Mg2Zn4SSe2Te3 (space group #6) by r2SCAN+D4 (remark: doubtful: it includes the strain energy of another functional's geometry) -> Zn6SSe2Te3–Mg6SSe2Te3 mixing energy (Pm endmembers as reference) 18.50 meV/atom